Calculated properties

When ordered In0.5Ga0.5Sb (010) (space group Cm) (film 11.4 angstroms in thickness) is calculated with DFT (LDA) (remark: doubtful), the electronic DOS in a window of about ±0.2 eV centered on the Fermi energy is 0.424 states/eV per atom.
When ordered Zn0.5Hg0.5S0.5Te0.5 (space group P3m1) is calculated with Stillinger-Weber (force field), the V/N is 27 Å³ per atom.
We ran DFT (LDA) on In substituting for Si (site 2 of 4) in SiGe (space group P3m1) (1 in 16) and found that its calculated occupied-unoccupied gap is 0.000 eV.
When an atomically thin sheet of Mo3SeS5 (space group Cm) (number of layers: 2) is calculated with DFT (LDA), the calculated minimum direct band gap is 1.114 eV.
We ran r²SCAN+D4 on the neutral Na vacancy in NaSi2N3 (space group Cm) (36-atom supercell) (remark: doubtful) and found that its net spin magnetisation per cell is 0.481 μB and its largest atomic spin magnetic moment is 0.092 μB.
We ran HSEsol on Mn on the Fe site (site 2 of 2) in SrFe2P4O14 (space group P-1) (1-in-4 replacement) (remark: not the ground state) and found that its calculated largest energy gap near the Fermi level is 3.423 eV, its calculated occupied-unoccupied gap is 3.423 eV, its net spin magnetisation per cell is 19 μB and its largest atomic spin magnetic moment is 4.070 μB.
When the neutral Al vacancy (next to 2 Ag and 4 Al) in Hf4AuAgAl6 (space group C2/m) (36-atom simulation cell, with respect to the elemental phases) is calculated with DFT-PBE (remark: doubtful: it includes the strain energy of another functional's geometry), the formation energy is 2.2 eV.
When a neutral Si-on-Ni antisite in RuNi2Si6 (space group Immm) (36-atom cell) is calculated with DFT-PBEsol, the electronic DOS in a window of about ±0.4 eV centered on the Fermi energy is 0.227 states/eV per atom.
We ran PBE0 on Ti3SiO8 (space group Immm) and found that its calculated VBM–CBM gap is 3.9 eV.
When W2CoNi (space group Pmmm) is calculated with MACE-MPA-0 (machine-learned potential), the K_0 is 295 GPa.
We ran DFT-r2SCAN on TiIr2Al (space group P4/mmm) and found that its electronic DOS in a window of about ±0.4 eV centered on the Fermi energy is 0.385 states/eV per atom.
We ran DFT (LDA) on the neutral Zn vacancy in BeZnO2 (space group I-42d) (32-atom supercell) and found that its net spin magnetisation per cell is 1.998 μB and its largest atomic spin magnetic moment is 0.368 μB.
When ordered Ga0.2Al0.8P0.6As0.4 (100) (space group Imm2) (film 4.0 angstroms in thickness) is calculated with PBE0@PBE, the calculated VBM–CBM gap is 3.5 eV.
We ran DFT-PBEsol on Al substituting for Si (site 1 of 2) in 4H-SiC (space group P63mc) (under +1% of biaxial strain in the (0001) plane, 1 in 16) and found that its a is 3.110 Å, its unit-cell parameter c is 10.14 Å, its average bond length at the dopant site (4 nearest neighbors) is 1.986 Å and its volume change per atom is 0.597 %.
When Ti2N2S (space group Cmc21) is calculated with DFT-r2SCAN (remark: doubtful), the directional harmonic mean hole mass ⟨1/m_h*⟩⁻¹ is 1.425 m0.
We ran DFT-PBEsol on Mg2CeLa (110) (space group Fm-3m) (film 5.4 angstroms in thickness) and found that its surface energy per unit area is 0.8 J/m2.
We ran HSE06@PBE on S on the Se site (site 3 of 3) in ordered CdSe0.5Te0.5 (space group P3m1) (1-in-9 replacement) and found that its calculated largest energy gap near the Fermi level is 0.779 eV and its calculated occupied-unoccupied gap is 0.779 eV.
We ran HSE06@PBE on a (0001) film of Si3N4 (about 7 Å thick, with As for the outermost N) and found that its calculated VBM–CBM gap is 1.9 eV.
We ran DFT-HSE06 on a neutral Cu antisite on the Li site (5-fold site) in LiCuO (space group C2/m) (24-atom supercell) and found that its calculated largest energy gap near the Fermi level is 2.647 eV and its calculated occupied-unoccupied gap is 2.647 eV.
We ran DFT-PBEsol on Ni3Te4 (space group C2/m) and found that its electronic DOS in a window of about ±0.4 eV centered on the Fermi energy is 0.586 states/eV per atom.
When S on the N site (site 4 of 8) in GeSi2N4 (space group Pm) (1-in-16 replacement) is calculated with PBE+D3(BJ) (remark: doubtful: it includes the strain energy of another functional's geometry), the substitution energy is 4.3 eV.
We ran PBE+D3(BJ) on PbTiCl3I3 (space group P3) and found that its a is 7.164 Å, its unit-cell parameter c is 6.110 Å, its theoretical density is 4.538 g cm⁻³, its mean nearest-neighbor separation is 2.592 Å and its average layer-to-layer distance is 6.110 Å.
When RuSi (space group R-3m) is calculated with PW91, the electronic DOS in a window of about ±0.4 eV centered on the Fermi energy is 0.168 states/eV per atom.
When HgZnSnS4 (space group I-4) is calculated with DFT-HSE06, the calculated VBM–CBM gap is 2.3 eV.
When InAlZnO4 (space group R3m) is calculated with DFT-PBE, the a is 3.294 Å, the unit-cell parameter c is 25.96 Å, the theoretical density is 5.537 g cm⁻³, the mean nearest-neighbor separation is 1.969 Å and the mean Al–neighbor distance (5 nearest neighbors) is 1.900 Å.
We ran DFT-PBEsol on Sn substituting for Bi in Th5Bi3 (space group P63/mcm) (16.7% Sn) and found that its electronic DOS in a window of about ±0.4 eV centered on the Fermi energy is 1.179 states/eV per atom.
We ran HSE03 on TiGeO4 (010) (space group Cmmm) (film 16.3 angstroms in thickness) and found that its E_vac − E_CBM is 6.2 eV.
We ran DFT-PBE on TiMo (space group Cmmm) and found that its N(E_F) is 1.207 states/eV per atom and its average Fermi velocity is 4.364 10⁵ m/s.
We ran PET-OMat-S (machine-learned potential) on Ta substituting for Nb in HfNbS4 (space group P-3m1) (1 in 4) (remark: doubtful: it includes the strain energy of another functional's geometry) and found that its substitution energy is -0.2 eV.
We ran DFT-PBE on rosiaite-type PbSb2O6 and found that its c44 is 35.34 GPa, its polycrystalline Poisson's ratio ν (Hill average) is 0.298, its longitudinal sound velocity v_l (polycrystalline) is 4.778 km s⁻¹, its polycrystalline transverse sound velocity is 2.561 km s⁻¹ and its elastic Debye temperature θ_D is 343.4 K.
We ran PBE0@PBE on an atomically thin sheet of CdTeMoO6 (space group P-421m) (1L) and found that its E_vac − E_CBM is 3.9 eV.
When Cu on the Mg site in wurtzite MgTe (1-in-18 replacement) is calculated with DFT-PBE, the calculated largest energy gap near the Fermi level is 2.068 eV and the calculated occupied-unoccupied gap is 0.000 eV. In the lab, undoped MgTe (β, wurtzite, P63mc) shows a band gap of 3.49 eV (direct).